Task: estimate the transition-state theory on ωB97M-V//r2SCAN+rVV10 result for the reaction O-H* + Hf(NEtMe)4 → O-Hf(NEtMe)3* + HNEtMe (Hf(NEtMe)4 = tetrakis(ethylmethylamido)hafnium) at a full inhibitor layer of acetic acid (bound by AcOH + OH* → C2H3O2* + H2O; 3.4 per nm²), less one molecule per cell, on a-SiO2 with an OH site density of 4.1 sites/nm² (1.45 nm² cell, gas at 10 Pa) (remark: not checked against measurements; one patch of a glass that a learned potential made; the separated products may be too high; the slab has a lower form; with estimated vibrations).
Answer: Arrhenius activation energy for desorption of the gaseous product at 250 °C 0.66 eV and log10 k in s⁻¹ for the product desorption step at 250 °C 11.7

Q: What does ωB97M-V//ωB97X-D3(BJ) give for the gas-phase ion-pair formation e⁻ + SiCl3(NEtMe) → SiCl3⁻ + NEtMe⁺ (rearranged) + e⁻ (remark: not checked against measurements)?
A: The 0 K thermochemical limit for the reaction is 6.37 eV.

Task: estimate the ωB97X-D3(BJ) result for the product complex of the gas-phase protolysis Mo(N(CH3)2)4 + CH3OH → Mo(N(CH3)2)3(CH3O) + HN(CH3)2 (singlet).
Answer: H-N bond distance (bond that forms during the reaction) 1.01 Å and Mayer bond order of the H–N bond formed in the reaction 0.93

Task: estimate the DFT (r2SCAN) result for an In atom (bonded to 5 O; 3.69 Å from the defect) at an O vacancy (charge +2; the missing O was bonded to 1 In, 1 Ga and 2 Zn; nearest metals Zn at 2.0 Å, Ga at 2.1 Å, In at 2.3 Å, Zn at 2.8 Å and Zn at 3.0 Å) in amorphous 5:1:6 indium-gallium-zinc oxide (remark: not checked against measurements; a learned potential made the glass; without the cell's charged background, about 0.2 eV higher per unit of positive charge; with the core hole its sign may differ).
Answer: In 1s XPS binding energy shift (initial-state approximation) referenced to the mean of all In sites in the defect-free film 0.39 eV and initial-state ΔBE(In 1s) vs. the same atom without the defect 0.41 eV

Task: estimate the transition-state theory on PBE0-D3(BJ) result for the gas-phase reaction In(NEt2) → InH + EtN=CHMe (remark: not checked against measurements; the saddle lies below the separated products).
Answer: log10 of the high-pressure-limit rate constant in s⁻¹ at 200 °C 0.6, log10 of the high-pressure-limit rate constant in s⁻¹ at 300 °C 2.9 and log10 of the high-pressure-limit rate constant in s⁻¹ at 400 °C 4.6

Task: estimate the r2SCAN+rVV10//rev-vdW-DF2 result for NH3 adsorbed on Hf/N-terminated HfN(100) (remark: the same calculation in rev-vdW-DF2 missed its lab check; the program warned about an electronic state).
Answer: adsorption energy E_ads (negative = bound) -1.17 eV

Q: What does harmonic transition-state theory on rev-vdW-DF2 give for the reaction Me-amd* → CH3NC(CH2)NCH3* + H* on Si-terminated MnP-type RhSi(011) (axes b < a < c) (Me-amd: N,N'-dimethylacetamidinate) (remark: this method missed its lab check on barriers)?
A: The log10 k_fwd (s⁻¹) at 200 °C is 1.9, the log10 k_fwd (s⁻¹) at 300 °C is 3.8, the log10 k_fwd (s⁻¹) at 400 °C is 5.1 and the log10 of the reverse rate coefficient in s⁻¹ per surface site at 300 °C, for unit coverages of the reacting species is 8.6.

Q: What does r2SCAN+rVV10 give for wurtzite-structure Al0.75Sc0.25N with 16.7% of its cation sites occupied by Y ((0001) film at -1% biaxial strain, one quasi-random Al28Sc12Y8N48 cell, uniform polarization reversal through the layered hexagonal structure) (remark: not checked against measurements)?
A: The switching barrier E_b is 295.3 meV per formula unit and the end-point energy difference of the switching path (final minus initial) at fixed dopant arrangement is -2.7 meV per formula unit.

Q: What does hybrid DFT (HSE06) give for a chromium–boron defect pair (Cr_{i}–B_{Si}) in Si (charge 0, spin 5/2, about C3v symmetry, nucleus: Si with 4 Si at 2.36 to 2.41 Å and 1 Cr at 2.79 Å, 2.79 Å from the atom with the most spin, mean of 3 alike)?
A: The net spin within the atom's Voronoi cell is 0.052 electrons, the PAW-sphere p spin population of the atom is 0.007 electrons and the atomic d spin population ρ_d (PAW sphere) is 0.004 electrons.

Q: What does ωB97M-V/SMD//B3LYP-D4 give for TS3 (Si–N bond cleavage by H2SO4, Si nitride model cluster Si(NHSiH3)3-NH2, aqueous phase) (3 further explicit waters, etchant at 1 mol/L, its parts already together, associative path; at this point: Si-N breaks)?
A: The Si-N Wiberg bond order (bond to the leaving group) is 0.05, the IAO charge on the central Si atom is 1.78 e and the IAO-derived partial atomic charge on the N being displaced is -0.87 e.

Q: What does DFT (r2SCAN) give for an O atom (bonded to 2 Ga and 1 Zn at 1.86 to 1.95 Å) in underdense amorphous InGaZnO4 of density 5.53 g/cm³ (defect-free, quenched sample 6) (remark: such values missed their lab check; a learned potential made the glass)?
A: The ¹⁷O NMR quadrupolar coupling parameter C_Q is 4.66 MHz and the electric field gradient asymmetry parameter is 0.77.

Q: What does CCSD(T)//PBE0-D3(BJ) give for the gas-phase reaction Hf(NMe2)3(OH) → Hf(NMe2)3 + OH (remark: not checked against measurements)?
A: The enthalpy of bond dissociation at 298 K is 557.6 kJ mol⁻¹.

Q: What does DFT (PBEsol) give for perovskite SrTiO3 with 3 Ca for Sr in 8 formula units (one quasi-random cell, stress-free, space group Pm, pseudocubic axes a ≤ b ≤ c, single domain at 0 K and fixed strain) (remark: the same calculation in r2SCAN+rVV10 missed its lab check; the perovskite cell's tilts and polarity may come from its cation order; the cell is polar, so this may be a frozen ferroelectric's response; omits the quantum motion that keeps real SrTiO3 non-polar)?
A: The effective k value along a over ±1 MV/cm is 217, the P_a(1 MV/cm) − P_a(0) is 19.11 μC cm⁻² and the energy storage density at 1 MV/cm along the a axis is 6.40 J/cm³.

Q: What does a mean-field microkinetic model on optB88-vdW//rev-vdW-DF2 (worse than guessing on published processes) give for thermal ALD of NiSi2 on a silicon-terminated NiSi2(111) substrate with bis(cyclopentadienyl)nickel as the precursor followed by SiH4 as the co-reactant (doses: 10 Pa for 2 s then 100 Pa for 10 s, with 5 s purges) (remark: this model missed its lab check; growth from the precursor alone may be false; the model has no sink for the precursor's carbon, so any that stays limits growth; self-limited growth, off the film's composition, with solid C favoured)?
A: The net GPC (Ni, 300 °C) is 2.0 atoms/nm² and the net GPC (Si, 300 °C) is 1.1 atoms/nm².

Task: estimate the PBEsol (partly with r2SCAN force constants) + T-matrix and Boltzmann transport result for a substitutional hafnium impurity at the aluminum site (Hf_{Al}) in AlN (charge +1, no free-carrier scattering, 1e20 defects/cm³) (remark: the same calculation in r2SCAN missed its lab check on dopants that give free carriers; the defect's scattering is probably a little low).
Answer: mode-averaged phonon-defect scattering rate at 2 THz with only the interatomic force constants (IFCs) perturbed 0.51 ns⁻¹, mode-averaged phonon-defect scattering rate at 3 THz with only the interatomic force constants (IFCs) perturbed 3.0 ns⁻¹, mode-averaged phonon-defect scattering rate at 4 THz with only the interatomic force constants (IFCs) perturbed 12 ns⁻¹, mode-averaged phonon-defect scattering rate at 6 THz with only the interatomic force constants (IFCs) perturbed 76 ns⁻¹, mode-averaged phonon-defect scattering rate at 8 THz with only the interatomic force constants (IFCs) perturbed 43 ns⁻¹ and mode-averaged phonon-defect scattering rate at 12 THz with only the interatomic force constants (IFCs) perturbed 22 ns⁻¹

Task: estimate the HSE06 ΔSCF on r2SCAN+rVV10 geometries result for a surface O atom (bonded to H and Al, and to Al of the adsorbate; 0.2 Å below the adsorbate-free surface's top heavy atom) beside intact adsorbed AlHMe2 on amorphous Al2O3 with 7.2 OH per nm² (coverage 0.90 per nm²) (remark: its lab check passed, but had no case like this; one small patch, and a learned potential made the glass; the surface is metastable, as it has a lower form; a bond of the surface opens).
Answer: O 1s core-level binding energy (CLBE, from the surface's pre-adsorption vacuum level, aligned to one measured peak) 538.01 eV and O 1s BE shift from the substrate signal 2.02 eV

Q: What does r2SCAN-D4//ωB97X-D3(BJ) give for the gas-phase dissociation AlH(NHMe) → Al(NHMe) + H (remark: not checked against measurements)?
A: The 0 K bond dissociation energy is 2.02 eV.

Q: What does rev-vdW-DF2 give for SiF4 adsorbed on Si-terminated PtSi(011) (axes b < a < c)?
A: The intra-adsorbate F–Si bond length is 1.57 Å.

Task: estimate the optB88-vdW//rev-vdW-DF2 result for O2 adsorbed on Ni-terminated δ-Ni2Si(100) (axes b < a < c) (remark: the same calculation in rev-vdW-DF2 missed its lab check on binding energies; some starts fell apart, so it may be short-lived).
Answer: harmonic ΔG_ads at 200 °C, 10 Pa -0.67 eV, harmonic ΔG_ads at 300 °C, 10 Pa -0.43 eV and harmonic ΔG_ads at 400 °C, 10 Pa -0.19 eV

Task: estimate the harmonic transition-state theory on optB88-vdW//rev-vdW-DF2 result for MoO(NH2)* → MoO(NH)* + H* on the Mo/N-terminated β-Mo2N(001) surface (remark: the same calculation in rev-vdW-DF2 missed its lab check on barriers; the program warned about an electronic state).
Answer: log10 k_fwd (s⁻¹) at 200 °C 2.2, log10 k_fwd (s⁻¹) at 300 °C 4.1, log10 k_fwd (s⁻¹) at 400 °C 5.5 and log10 of the reverse rate coefficient in s⁻¹ per surface site at 300 °C, for unit coverages of the reacting species 2.6

Task: estimate the optB88-vdW//rev-vdW-DF2 result for the H-transfer step from adsorbed CH3CH2CH2CH2 to the Ir(211) surface, CH3CH2CH2CH2* → CH3CH2CH2CH* + H* (remark: the same calculation in rev-vdW-DF2 missed its lab check).
Answer: transition-state energy relative to the adsorbed reactant 0.09 eV

Q: What does B2GP-PLYP-D3(BJ)//ωB97X-D3(BJ) give for the gas-phase dissociation dmap → CH2NMe2 + MeCHO (parent molecule: 1-dimethylamino-2-propoxyl radical) (remark: not checked against measurements)?
A: The 0 K bond dissociation energy is -0.19 eV.

Task: estimate the hybrid DFT (HSE06) result for interstitial H near the interface of HfO2/SiO2 on Si(110) (5.2 Å into the amorphous HfO2 from interface 3, the second interface of SiO2 with HfO2, bonded to 1 O at charge +1, bonded to 2 Hf at charge -1, Fermi level at the VBM of Si, against H2 molecules) (remark: one site in one model; its depth differs with its charge; not checked against measurements).
Answer: formation energy of the -1 charge state 0.82 eV

Q: What does PBEsol with spin–orbit coupling + Landauer transport give for the hcp Re(0001)/fcc Ir(111) interface (listed from the bottom up, strained by up to 0.7%, close-packed rows parallel) (remark: the same calculation in r2SCAN missed its lab check; an idealized interface)?
A: The RA product is 1.44 fΩ m², the mean reflection coefficient for electrons arriving from the bottom Re layer is 58.5 %, the mean electron reflection probability for incidence from the upper Ir is 74.1 % and the Landauer–Büttiker conductance per unit area is 0.4613 ×10¹⁵ S/m².